gas-phase reaction Ga(acac)3 + H2O → Ga(OH)(acac)2 + Hacac, acac: acetylacetonato
functional: r2SCAN-D4//PBE0-D3(BJ)
remark: not checked against measurements; a lower saddle may have been missed; the barrier from the reactants' complex may be much higher
one-step barrier height in enthalpy at 298 K with respect to the free reactants: 73.2 kJ/mol

gas-phase reaction Ta(OtBu)5 + H2S → Ta(OtBu)4(SH) + tBuOH
functional: ωB97M(2)//PBE0-D3(BJ)
remark: not checked against measurements; the saddle lies below the separated products; the barrier from the reactants' complex may be much higher
one-step barrier height in enthalpy at 298 K with respect to the free reactants: 1.4 kJ/mol

the gas-phase reaction Ge(NMe2)4 + H2O → Ge(NMe2)3(OH) + HNMe2
functional: CCSD(T)//PBE0-D3(BJ)
remark: not checked against measurements; the barrier from the reactants' complex may be much higher
one-step barrier height in enthalpy at 298 K with respect to the free reactants: 75.0 kJ/mol

Al(C₂H₅)₃ + HI → Al(C₂H₅)₂I + C₂H₆ (gas-phase protonolysis)
functional: PW6B95-D3(BJ)//ωB97X-D3(BJ)
remark: the same calculation in ωB97M-V missed its lab check on activation energies
activation enthalpy at 298 K relative to the separated reactants on the singlet surface: -12.7 kJ/mol